{"formula": "Ag₃Ga₂BiSe₆", "sg": "C2/m, #12", "xc": "PET-OMAD-S (machine-learned potential)", "lowest ω_opt(Γ) (< 0 if imaginary) [cm-1]": 21.30}
{"formula": "Sc₂SSe₂", "sg": "Immm, #71", "xc": "PET-OMat-S (machine-learned potential)", "lowest ω_opt(Γ) (< 0 if imaginary) [cm-1]": 97.02}
{"formula": "AgAlTiTe₄", "sg": "I4̄, #82", "xc": "MACE-MPA-0 (machine-learned potential)", "lowest ω_opt(Γ) (< 0 if imaginary) [cm-1]": 32.06}
{"formula": "β-InSe", "sg": "P63/mmc", "case": "-2% biaxial strain in the (0001) plane", "xc": "SevenNet-l3i5+D3(BJ) (machine-learned potential)", "lowest ω_opt(Γ) (< 0 if imaginary) [cm-1]": 16.37}
{"formula": "KLaSn2O6", "sg": "P4/mmm", "xc": "vdW-DF-cx", "lowest ω_opt(Γ) (< 0 if imaginary) [cm-1]": 55.89}
{"formula": "TiTaAl", "sg": "P6₃/mmc, #194", "xc": "EAM (force field)", "lowest ω_opt(Γ) (< 0 if imaginary) [cm-1]": -56.12}
{"formula": "L12 TiPd₃", "case": "-1.2% biaxial strain parallel to (111)", "xc": "MEAM (force field)", "lowest ω_opt(Γ) (< 0 if imaginary) [cm-1]": 135.2}
{"formula": "RuCo", "sg": "Pmma", "xc": "DFT (PBEsol)", "lowest ω_opt(Γ) (< 0 if imaginary) [cm-1]": 152.2}
{"formula": "SmRhP", "sg": "I4₁md, #109", "xc": "PET-OMat-S (machine-learned potential)", "lowest ω_opt(Γ) (< 0 if imaginary) [cm-1]": 81.20}
{"formula": "Pd₂AgSn", "sg": "P4/mmm, #123", "xc": "MACE-MPA-0 (machine-learned potential)", "lowest ω_opt(Γ) (< 0 if imaginary) [cm-1]": 60.34}
{"formula": "VNiSi", "sg": "P6̄2m, #189", "xc": "SevenNet-l3i5 (machine-learned potential)", "remark": "not the ground state", "lowest ω_opt(Γ) (< 0 if imaginary) [cm-1]": 138.2}
{"formula": "NaMg₅", "sg": "P6/mmm, #191", "xc": "r2SCAN meta-GGA", "lowest ω_opt(Γ) (< 0 if imaginary) [cm-1]": -58.17}
{"formula": "CdHgZn₂Te₄", "sg": "Pm, #6", "xc": "Stillinger-Weber (force field)", "lowest ω_opt(Γ) (< 0 if imaginary) [cm-1]": 46.31}
{"formula": "Ca₃Au₂AgIn₃", "sg": "P6̄2m, #189", "xc": "PET-OMAD-S (machine-learned potential)", "lowest ω_opt(Γ) (< 0 if imaginary) [cm-1]": 63.69}
{"formula": "TiFeN", "sg": "P4/nmm, #129", "xc": "DFT (PBEsol)", "lowest ω_opt(Γ) (< 0 if imaginary) [cm-1]": 165.5}
{"formula": "Ga₈Te₅Se₃", "sg": "Pm, #6", "case": "Pm atomic arrangement with 36% mixed pairs", "xc": "PET-OMat-S+D3(BJ) (machine-learned potential)", "lowest ω_opt(Γ) (< 0 if imaginary) [cm-1]": 17.98}
{"formula": "Ti₃TaCd₂C₂", "sg": "P3m1, #156", "xc": "PET-MAD-S 1.6 (machine-learned potential)", "lowest ω_opt(Γ) (< 0 if imaginary) [cm-1]": 54.38}
{"formula": "LaAu₃Al₂", "sg": "P6/mmm, #191", "xc": "HSE06 hybrid DFT", "lowest ω_opt(Γ) (< 0 if imaginary) [cm-1]": 11.67}
{"formula": "Pb₂TiO₃F₂", "sg": "P4/nmm, #129", "xc": "SevenNet-l3i5 (machine-learned potential)", "lowest ω_opt(Γ) (< 0 if imaginary) [cm-1]": -42.81}
{"formula": "InAu2SnBi", "sg": "C2/m", "xc": "MACE-MPA-0 (machine-learned potential)", "lowest ω_opt(Γ) (< 0 if imaginary) [cm-1]": 24.91}
{"formula": "ScMn2Ga4", "sg": "I4/mmm", "xc": "HSE06 hybrid DFT", "remark": "doubtful", "lowest ω_opt(Γ) (< 0 if imaginary) [cm-1]": 71.31}
{"formula": "Hf₄RuAg₃", "sg": "P4/mmm, #123", "xc": "PET-OMat-S (machine-learned potential)", "lowest ω_opt(Γ) (< 0 if imaginary) [cm-1]": 42.31}
{"formula": "ZnCd3TeSe3", "sg": "R3m", "xc": "DFT (PBEsol)", "lowest ω_opt(Γ) (< 0 if imaginary) [cm-1]": 33.37}
{"formula": "ScMnNS", "sg": "P4/mmm, #123", "xc": "PET-OMat-S (machine-learned potential)", "lowest ω_opt(Γ) (< 0 if imaginary) [cm-1]": -191.8}
{"formula": "RbZn₄As₃", "sg": "P4/mmm, #123", "xc": "r2SCAN meta-GGA", "remark": "doubtful: differences from other cells or methods may come from unequal k-meshes, smearings or other settings", "lowest ω_opt(Γ) (< 0 if imaginary) [cm-1]": -44.92}
{"formula": "PuB12", "sg": "Fm-3m", "xc": "DFT (PBEsol)", "lowest ω_opt(Γ) (< 0 if imaginary) [cm-1]": 237.0}
{"formula": "CoNi₂Cu₃Al₆", "sg": "Pm, #6", "xc": "PET-OMat-S (machine-learned potential)", "lowest ω_opt(Γ) (< 0 if imaginary) [cm-1]": 65.24}
{"formula": "C18H8N4O2", "sg": "P21/c", "xc": "r2SCAN+D3(BJ)", "lowest ω_opt(Γ) (< 0 if imaginary) [cm-1]": 28.04}
{"formula": "Co₂IrNi", "sg": "P4/mmm, #123", "xc": "MACE-MPA-0 (machine-learned potential)", "lowest ω_opt(Γ) (< 0 if imaginary) [cm-1]": 132.7}
{"formula": "YSc₂Sb₃", "sg": "I4/mmm, #139", "xc": "PET-OMAD-S (machine-learned potential)", "lowest ω_opt(Γ) (< 0 if imaginary) [cm-1]": 56.18}
{"formula": "CsPbInCl₆", "sg": "P312, #149", "xc": "MACE-MPA-0 (machine-learned potential)", "lowest ω_opt(Γ) (< 0 if imaginary) [cm-1]": 28.24}
{"formula": "C₄H₁₂F₄O₂S₂Sn₂", "sg": "P1̄, #2", "case": "under an applied pressure of 3 GPa", "xc": "rVV10", "lowest ω_opt(Γ) (< 0 if imaginary) [cm-1]": 64.50}